Computed values

MoO2Cl2 on the fluorinated β-Ga2O3(010) surface carrying 2.9 terminal and 8.7 bridging F atoms per nm², undissociated, 0.73 molecules/nm²; r²SCAN+rVV10 (remark: the surface is metastable, as it has a lower form); net Bader charge on the adsorbate: 0.10 e; vacuum level shift on adsorption: -0.43 eV
SiO2(101) (α-cristobalite) with 4.9 F nm⁻², etch step (*O)SiF3 + H(g) → *O• + SiHF3(g) (H• breaking the last Si-O back bond, from the Si side; once the site has reacted with 2 HF), 1.63 nm² slab cell; HSE06-D3(BJ)//r²SCAN+rVV10 (remark: not checked against measurements); adsorption energy before reaction (negative if bound): -0.01 eV; reaction energy (from the separated reactants to the separated products): 2.08 eV; reaction energy (from the separated reactants to the adsorbed products, before desorption): 1.70 eV; desorption energy of the gaseous product: 0.37 eV
a shorted capacitor of tetragonal (P4mm) PbZr0.5Ti0.5O3 (001) between IrO2-ended SrIrO3(001) electrodes, 17 cation planes thick, ending in PbO, ordered alloy, cubic perovskite SrIrO3 strained to fit the film, abrupt single-domain model; PBEsol on r²SCAN+rVV10 geometries (remark: the same calculation in r2SCAN+rVV10 missed its lab check; sensitive to spin; includes any change in the interface's bonding); change in the electron barrier on polarization switching (pointing away from the electrode minus toward it): 1.10 eV
SrNiGe [Pnma], r2SCAN structure, axes b < a < c; r²SCAN + spin-orbit coupling + Boltzmann transport with a constant mean free path (remark: the same calculation in r2SCAN missed its lab check; so anisotropic that a polycrystal's value can lie far from the mean); ordinary weak-field Hall coefficient at 295 K (negative if electron-like) (field along a): -1.39 ×10⁻¹⁰ m³/C; ordinary weak-field Hall coefficient at 295 K (negative if electron-like) (field along b): -2.17 ×10⁻¹⁰ m³/C; ordinary weak-field Hall coefficient at 295 K (negative if electron-like) (field along c): -5.04 ×10⁻¹⁰ m³/C; ordinary weak-field Hall coefficient at 295 K (negative if electron-like) (averaged over directions): -2.87 ×10⁻¹⁰ m³/C
Co [Fm-3m], substrate-free layer, 0.52 nm thick, parallel to the (100) plane, 3 atomic layers thick, [011] transport direction, T = 300 K; r²SCAN on rescaled PBEsol geometries (remark: not checked against measurements); ballistic conductance per width (Fermi level shifted by -0.2 eV): 8.57 G₀/nm; ballistic conductance per width (Fermi level shifted by -0.1 eV): 7.94 G₀/nm; ballistic conductance per width (Fermi level shifted by +0.1 eV): 8.09 G₀/nm; ballistic conductance per width (Fermi level shifted by +0.2 eV): 8.25 G₀/nm
gaseous RuH3⁻, singlet, anion of: ruthenium trihydride; PBE0-D3(BJ)//ωB97X-D3(BJ) (remark: a ground state's spin is unsure); electronic energy of the triplet relative to the singlet: 0.06 eV; electronic energy of the quintet relative to the singlet: 0.49 eV
O3 adsorbed on aminated monoclinic HfO2 (001) with surface densities of 3.8 bridging NH2 and 3.8 bridging OH per nm², coverage 0.95 per nm², reacted: split into O2H (with H from the surface, on Hf) and NOH2 (with NH2 from the surface, unbound), 1 O-O bond opened; HSE06-D3//r²SCAN+rVV10 (remark: not checked against measurements; the surface is metastable, as it has a lower form; other products may be lower); reactive adsorption energy from the gas (negative if exothermic): -1.23 eV
In-Zn-O in the amorphous phase (In:Zn at. ratio 1:1), O atom (neighbours Zn at 2.05 Å (which has 4 O), Zn at 2.07 Å (4 O), In at 2.26 Å (6 O), In at 2.37 Å (6 O); 3.35 Å from the defect) at an O vacancy holding one H (charge -1; as H on metal; the missing O was bonded to 4 In; nearest metals In at 1.9 Å, In at 2.1 Å, In at 2.3 Å, In at 2.6 Å and Zn at 3.1 Å); HSE06 on r²SCAN geometries (remark: such values missed their lab check; a learned potential made the glass; it may ionize in a larger cell; metals trap two of the electrons, and in HSE06 such forms are almost never as stable as charge +1); quadrupole coupling C_Q of ¹⁷O: 3.23 MHz; field-gradient asymmetry η: 0.67
SiH3(NiPr2) adsorbed on bare amorphous InGaZnO4, coverage 0.86 per nm², intact; r²SCAN+rVV10 (remark: partly dissociated, with a bond stretched by over 18%; one small patch, and a learned potential made the glass; at best metastable, as a reacted form is lower in r2SCAN+rVV10; a bond of the surface opens); deformation energy of the surface: 2.05 eV; deformation energy of the adsorbate: 3.79 eV; interaction energy of the deformed adsorbate and surface: -7.62 eV; nonlocal dispersion term of the adsorption energy: -0.50 eV
hydrogen-occupied oxygen vacancy (one H) in a-In-Ga-Zn-O, metal atomic ratio In:Ga:Zn = 1:1:2, charge -1, with H bonded to Ga at 1.65 Å, Zn at 1.82 Å, In at 2.22 Å, and 2.62 Å from the nearest O; r2SCAN (remark: a learned potential made the glass; this method's wavenumbers just missed their lab check); highest harmonic wavenumber of H: 1657 cm-1; Bader charge of H: -0.49 e
hydrolytic cleavage of the silicon–nitrogen bond of the SiCN model compound Si(CH2SiH3)(OH)2-NHSiH3 by H3O⁺ in aqueous acid, associative attack at 1 molar etchant, with 3 more water molecules included explicitly; r²SCAN-D4/SMD//B3LYP-D4 (remark: this method missed its lab check; ωB97M-V's Si-N barriers are far below those from measured etch rates); Gibbs energy barrier at 25 °C (largest rise from the reactants or any minimum reached first): 41.4 kJ/mol; log10 of the Eyring rate per bond in s⁻¹ (25 °C, 1 mol/L of etchant): 5.5
diamond cubic Si [Fd-3m], interstitial rhodium atom, charge 0, spin 1/2, about C2v symmetry, nucleus: Si with 4 Si at 2.34 to 2.36 Å, 4.84 Å from the atom with the most spin, mean of 2 alike; DD-PBE0 on HSE06 geometries (remark: sensitive to the k-mesh; the isotropic part lacks core polarization); isotropic ²⁹Si hyperfine coupling a: 3.71 MHz; axial ²⁹Si hyperfine coupling b (A∥ = a + 2b): 0.20 MHz
CH3CH2CH* on the Mo/N-terminated β-Mo2N(001) surface; rev-vdW-DF2 (remark: this method missed its lab check); formation energy (against CH4(g) and H2(g)): 1.56 eV
amorphous In-Zn oxide (In:Zn = 2:1), Zn atom (bonded to 4 O; 3.67 Å from the defect) at interstitial H (charge -1; as H on metal; nearest metals In at 1.9 Å, In at 1.9 Å, In at 3.0 Å, In at 3.1 Å and In at 3.4 Å); r2SCAN (remark: such values missed their lab check; a learned potential made the glass; the structure isn't a minimum in HSE06; usually not the lowest form at this charge); quadrupole coupling C_Q of ⁶⁷Zn: 22.3 MHz; field-gradient asymmetry η: 0.57
wurtzite Al0.67Sc0.33N with B on 16.7% of the cation sites, (0001) film at +2% biaxial strain, one quasi-random Al24Sc16B8N48 cell, uniform polarization reversal through the layered hexagonal structure; LDA (remark: not checked against measurements); switching barrier: 186.2 meV per formula unit; energy of the reversed state relative to the start, with the dopants left in place: 44.4 meV per formula unit
AlN [P63mc], (10-10) cleavage through a layer of substitutional Ga on Al sites, wurtzite, 1.62 Ga atoms/nm² (1 per 4 primitive surface cells), charge-neutral supercell, cleaved across an interlayer spacing of 1.79 Å, both faces terminated by Al and N, Ga at the relaxed surface after cleavage; r2SCAN (remark: may depend on the slab's thickness; may be a surface state); depth of the highest filled level below the vacuum level (of the face with Ga): 5.84 eV
a-In–Ga–Zn–O with cation ratio In:Ga:Zn = 5:1:6, O atom (bonded to 2 In and 1 Zn; 3.11 Å from the defect) at an O vacancy holding one H (charge -1; as H on metal; the missing O was bonded to 1 In, 1 Ga and 2 Zn; nearest metals Zn at 2.0 Å, In at 2.1 Å, Zn at 2.3 Å, Ga at 2.4 Å and Zn at 2.9 Å); r2SCAN (remark: not checked against measurements; a learned potential made the glass; it may ionize in a larger cell; metals trap two of the electrons, and in HSE06 such forms are almost never as stable as charge +1; without the cell's charged background, about 0.2 eV higher per unit of positive charge; with the core hole its sign may differ); initial-state O 1s binding-energy shift (relative to its element's mean in the defect-free film): -0.49 eV; initial-state O 1s binding-energy shift (relative to the same atom without the defect): 0.19 eV
hydroxylated m-ZrO2(-111) with 4.5 bridging OH/nm², reaction Ru(tmm)(CO)3 → Ru(tmm)(CO)2* + CO (Ru(tmm)(CO)3 = tricarbonyl(trimethylenemethane)ruthenium) at a full inhibitor layer of trimethoxy(propyl)silane (bound by Si(nPr)(OMe)3 + H* → SiC5H13O2* + CH4O; 2.3 per nm²), A = 1.33 nm², P = 10 Pa; transition-state theory on rev-vdW-DF2//r²SCAN+rVV10 (remark: not checked against measurements; from a constrained structure, not a true saddle; with estimated vibrations); log10 of the rate constant of the reaction from the adsorbed state in s⁻¹ (250 °C): -41.1
missing O atom with 2 H atoms added, near the boundary of amorphous Al2O3 on amorphous InGa3Zn2O8, depth in a-Al2O3 = 0.4 Å, relative to interface 2; HSE06 (remark: one site in one model; a metastable level; includes a wider rearrangement of the stack; this method missed its lab check); transition level above valence band of amorphous InGa3Zn2O8 (+1/0): 1.18 eV
a-In–Ga–Zn–O with cation ratio In:Ga:Zn = 10:1:1, O atom (neighbours In at 2.03 Å (which has 4 O), In at 2.15 Å (5 O), In at 2.36 Å (6 O); 1.37 Å from the defect) at an O vacancy (charge +2; the missing O was bonded to 3 In; nearest metals In at 2.1 Å, In at 2.3 Å, In at 2.5 Å, In at 2.9 Å and In at 3.4 Å), 1 eV broadening, energies calibrated against the measured ZnO peak; LAK with a full core hole on r²SCAN geometries (remark: such values missed their lab check; a learned potential made the glass); onset of the O K-edge absorption (where the cross-section reaches 0.25 Mb): 530.56 eV; centroid of the O K-edge absorption (over 528 to 548 eV): 538.06 eV; peak energy of the O K-edge absorption (1st of 3 peaks): 532.6 eV; peak energy of the O K-edge absorption (2nd of 3 peaks): 536.3 eV; peak energy of the O K-edge absorption (3rd of 3 peaks): 546.4 eV
HfO2 in the monoclinic P21/c structure, Si content 3.12% of cation sites, uncompensated oxygen-vacancy content 1.56% of oxygen sites, zero stress, one Hf31SiO63 special quasirandom structure (SQS); r²SCAN+rVV10; mean Bader charge of Si: 1.95 e; mean Bader charge of Hf: 2.72 e; mean Bader charge of O: -1.37 e
an N vacancy with added O near the interface of SiO2 on Si3N4, 1.1 Å into the amorphous SiO2 from interface 1; HSE06 (remark: one site in one model; shallow levels aren't counted); stable charge with the Fermi level at the VBM of amorphous Si3N4: 1 e; stable charge with the Fermi level at the CBM of amorphous Si3N4: -1 e
reaction Mo(cyclo[CCHCHCHCH])(Cp)* → Mo(Cp)* + cyclo[CCHCHCHCH]* on Si-terminated tetragonal MoSi2(112); optB88-vdW//rev-vdW-DF2 (remark: this method puts whole depositions too far uphill); reaction energy (each species adsorbed separately): -0.96 eV
bare Cu(111) slab, surface Cu atom (bonded to 9 Cu, and to Zn of the adsorbate; level with the adsorbate-free surface's top heavy atom; one of 3 alike) beside intact adsorbed ZnCl2, surface concentration Γ = 1.14 nm⁻²; r²SCAN on r²SCAN+rVV10 geometries (remark: at best metastable, as a reacted form is lower); Bader charge of Cu (ground state): -0.04 e; Bader charge of Cu (with the core hole, counting its charge): 0.46 e
t-phase ZrO2 (space group P42/nmc) with 3.12 cation% In and 3.12 cation% Ta, zero stress, one Zr30InTaO64 special quasirandom structure (SQS); r²SCAN+rVV10; mean Born effective charge of In: 3.65 e; mean Born effective charge of Zr: 5.45 e; mean Born effective charge of Ta: 6.22 e; mean Born effective charge of O: -2.71 e
amorphous Si3N4 with surface densities of 4.3 NH2 and 4.3 NH per nm², reaction N-H* + SiHCl3 → N-SiCl3* + H2, A = 1.16 nm², P = 10 Pa; transition-state theory on optB88-vdW//r²SCAN+rVV10 (remark: r2SCAN+rVV10 missed its lab check on sticking probabilities; includes a surface proton's move; its edge-sharing tetrahedra may be unusually reactive; one patch of a glass that a learned potential made; other bonds change too; the slab has a lower form; with estimated vibrations); log10 of the net rate per site in s⁻¹, ignoring competing reactions (150 °C): -1.6; log10 of the net rate per site in s⁻¹, ignoring competing reactions (250 °C): -1.5; log10 of the net rate per site in s⁻¹, ignoring competing reactions (350 °C): -1.5; log10 of the net rate per site in s⁻¹, ignoring competing reactions (450 °C): -1.4
nitrogen vacancy with added sulfur near the interface between Si3N4 and (001) silicon, depth in Si = 0.1 Å, relative to interface 1; HSE06 (remark: one site in one model; one charge is only metastable; this method missed its lab check); transition level above valence band of Si (+1/0): 1.26 eV; transition level above valence band of Si (0/-1): 1.33 eV
initially bare wurtzite ZnO(10-10), after replacing 0.7 O per nm² by 2 F each, reaction O(surface) + 2 HF(g) → 2 F(surface) + H2O(g), 1.34 nm² cell; RPBE//r²SCAN+rVV10 (remark: not checked against measurements); mean reaction energy (from zero up to this coverage): -1.36 eV
Zn5/W(110), lowest-energy structure found, unreacted with the surface; PBEsol (remark: the same calculation in r2SCAN+rVV10 missed its lab check); binding energy per atom against isolated adatoms (positive if bound): 0.23 eV; energy to detach one atom as an isolated adatom: 0.35 eV; energy per atom relative to the bulk metal: -0.47 eV; binding energy per atom against free atoms (positive if bound): 2.06 eV; energy to split into adsorbed clusters of 3 and 2 atoms: 0.51 eV
gaseous TiF3(NH2)⁻, doublet, anion of: amidotrifluorotitanium; ωB97X-D3(BJ); shortest Ti-F distance (center to ligand): 1.870 Å; longest Ti-F distance (center to ligand): 1.887 Å; Ti-N distance: 1.972 Å; smallest F-Ti-F angle: 106 degrees; largest F-Ti-F angle: 117 degrees; smallest F-Ti-N angle: 107 degrees
reaction Co(iPr-amd)* → Co* + iPr-amd* on Co/Si-terminated CoSi(100), iPr-amd: N,N'-diisopropylacetamidinate; optB88-vdW//rev-vdW-DF2 (remark: this method puts whole depositions too far uphill); reaction energy (each species adsorbed separately): 0.31 eV
gas-phase dissociation Te(iPr)F⁺ → TeF⁺ + iPr; ωB97M-V//ωB97X-D3(BJ) (remark: not checked against measurements); dissociation energy at 0 K: 3.11 eV